First-principles data

Task: estimate the the study of a defect (r²SCAN, against HSE06's band edges) result for interstitial Fe in PdSi64 (P-43m).
Answer: mid-gap defect formation energy in the most favourable chemical-potential limit 2.16 eV and midgap interstitial formation energy E_form relative to the elemental phase 1.31 eV

Task: estimate the r2SCAN result for GaNSr (P4/nmm, no. 129).
Answer: formation energy of the most stable exchange antisite pair 2.83 eV

Task: estimate the r²SCAN+rVV10 result for the (211) surface of BeNb (Pm-3m, no. 221).
Answer: WF 3.54 eV

Task: estimate the r2SCAN result for the (10-10) surface of MnZn15 (P-6m2, no. 187).
Answer: molecular H2O adsorption energy (DFT, r2SCAN) -0.18 eV

Task: estimate the r²SCAN+rVV10 result for Mg24MoTe32Zn7 (P-42m, no. 111) (remark: the magnetic order is undecided).
Answer: magnetization M 0.06 μB/atom

Q: What does r2SCAN give for Ag2CdGa2S8Zn3 (P1, no. 1) (remark: no self-trapped carrier was found)?
A: The hole self-trapping energy is 0.00 eV.

Q: What does RPBE give for the (31-1) surface of Al4Fe5Mn (C2/m, no. 12) (slab: large)?
A: The adsorption energy of atomic hydrogen at the GGA-RPBE level is -0.76 eV, the adsorption energy of atomic sulfur at the GGA-RPBE level is -1.89 eV and the RPBE adsorption energy difference E_ads(H) − E_ads(S) is 1.13 eV.

Q: What does r2SCAN give for MgTiN2 (R-3m)?
A: The V/N is 9.8 Å^3/atom.

Q: What does r²SCAN+U give for Cr8InO48Sc7Te8 (P-1, no. 2)?
A: The ΔH_f is -2.26 eV per atom.

Task: estimate the r²SCAN+U result for Sr15HgCo8Nb8O48 (I-4).
Answer: V/N 11.7 Å^3/atom

Task: estimate the RPBE result for the (510) surface of O2Sc5 (C2/c, no. 15).
Answer: adsorption energy of intact NH3 (RPBE) -0.65 eV

Q: What does r²SCAN+rVV10 give for the (211) surface of Ag2GaInTe4 (I-4, no. 82)?
A: The γ_surf is 0.50 J m⁻².

Q: What does r²SCAN+rVV10 give for the (010) surface of NbV5C3 (C2/m)?
A: The γ_surf is 3.10 J m⁻².

Task: estimate the DD-RSH-CAM with spin-orbit coupling result for AsBaFZn (P4/nmm, no. 129).
Answer: theoretical band gap E_g 1.34 eV

Task: estimate the r2SCAN result for B2TaW (Amm2, no. 38).
Answer: ΔH_f -0.64 eV per atom

Q: What does r2SCAN give for Zr2PtSi2 (Immm)?
A: The modulus of rigidity (G) is 104 GPa and the Young's modulus is 260 GPa.

Q: What does PBEsol give for Ba3Cd3Pd (Imm2, no. 44)?
A: The density ρ is 6.02 g cm⁻³, the energy above the convex hull of competing phases is 29 meV per atom and the DOS at E_F is 0.68 per eV per atom.

Task: estimate the r²SCAN+rVV10 result for the (001) surface of BaO6V2 (C222, no. 21) (remark: may be polar).
Answer: γ_surf 1.82 J m⁻²

Task: estimate the r2SCAN result for the (211) surface of CaPd2Si (Pnma, no. 62).
Answer: γ_surf 1.18 J m⁻²

Task: estimate the r2SCAN result for N36NbW17Zn18 (P-6m2, no. 187).
Answer: magnetization M 0.00 μB/atom

Q: What does r2SCAN give for the (21-30) surface of Al3CZr5 (P63/mcm, no. 193)?
A: The γ_surf is 1.86 J m⁻².

Task: estimate the r²SCAN+rVV10, against HSE06's band edges result for Al substituting for C in C2F4S2 (Pbca, no. 61) (remark: relaxed again to a volume 10% smaller than its try's).
Answer: defect luminescence band maximum 2.21 eV and classical barrier for nonradiative carrier capture 1.73 eV

Task: estimate the r²SCAN+D4 result for BTb (R-3m, no. 166).
Answer: modulus of rigidity (G) 37 GPa and Young's modulus 95 GPa

Task: estimate the r²SCAN+U, with faces that a learned potential relaxed and DFT didn't result for Mo2O6V (P42/mnm, no. 136).
Answer: formation energy of a 5 nm nanoparticle from MLIP-relaxed slabs (no DFT relaxation) -2.058 eV per atom